Calculated properties

| formula | space group | system | functional | remark | result |
|---|---|---|---|---|---|
| bare CoSi2(111) slab whose topmost trilayer is Si–Co–Si | - | C atom (bonded to 3 H and N; one of 8 alike) of intact adsorbed Ti(NMe2)4, coverage 0.91 per nm² | PBEsol ΔSCF on r²SCAN+rVV10 geometries | not checked against measurements | core-level C 1s binding-energy shift (relative to C bonded to 3 H and N in gaseous Ti(NMe2)4, after adding the adsorbate-free surface's work function) -0.17 eV |
| Rh grown pseudomorphically on the clean ZrN(100) surface | - | 3 monolayers | r²SCAN+rVV10 | - | work function 4.08 eV; shortest distance from the first layer to substrate N 2.06 Å; Bader charge per atom of the first layer -0.24 e; magnitude of the top layer's Hirshfeld spin moment per atom 0.00 μB; top layer's d-band centre relative to the Fermi level -1.80 eV |
| amorphous In-Ga-Zn oxide (In:Ga:Zn = 1:3:6) | - | O atom (neighbours Zn at 2.01 Å (which has 4 O), Zn at 2.08 Å (5 O), Zn at 2.11 Å (4 O), In at 2.23 Å (6 O)), defect-free, quenched sample 2, 1 eV broadening, energy scale calibrated to ZnO's measured peak | r²SCAN with half a core hole | such values missed their lab check; a learned potential made the glass | onset of the O K-edge absorption (where the cross-section reaches 0.25 Mb) 531.27 eV; centroid of the O K-edge absorption (over 528 to 548 eV) 538.74 eV; peak energy of the O K-edge absorption (1st of 2 peaks) 533.9 eV; peak energy of the O K-edge absorption (2nd of 2 peaks) 542.4 eV |
| α-Al2O3 | R-3c | interstitial Mg, charge +2, no free-carrier scattering, 1e20 defects/cm³, 300 K, relaxation-time approximation | r²SCAN + T-matrix and Boltzmann transport | this method missed its lab check on dopants that give free carriers; the defect's scattering is probably a little low | phonon frequency (below which 50% of the heat is carried) 4.2 THz; phonon mean free path (below which 50% of the heat is carried) 68 nm |
| Rh | Fm-3m | interstitial O, most stable site, O next to 4 Rh | r2SCAN meta-GGA | - | Bader charge of O -0.85 e; Bader volume of O 7.2 Å³ |
| EI fragmentation BiH + e⁻ → H⁺ + Bi + 2e⁻ in the gas phase | - | - | PBE0-D3(BJ)//ωB97X-D3(BJ) | not checked against measurements | thermochemical threshold energy at 0 K 15.82 eV |
| hydrogen-free a-SiOC containing 9 at.% carbon (Si42C10O64 cell) | - | one H2O molecule, at one cell's bottleneck, in a ring of 7 Si and 7 O atoms, centred 2.28 Å from the nearest atom of the undisturbed glass, closest contact H to O 1.88 Å, at the transition state | r²SCAN+rVV10 | the glass is a bond-switching model; for the intact gas, which may also react with the glass | Bader charge of the molecule -0.01 e; longest bond length in the molecule 0.966 Å; largest displacement of an atom of the glass 0.25 Å; strain energy of the glass 0.28 eV |
| molybdenum | Im-3m | S in an interstitial position, under 1 bar of S2, if no compound forms | r²SCAN+rVV10 on rescaled r²SCAN geometries | not checked against measurements | log10 of the solubility in S atoms per host atom (100 °C) -49.3; log10 of the solubility in S atoms per host atom (400 °C) -29.5; log10 of the solubility in S atoms per host atom (800 °C) -20.2 |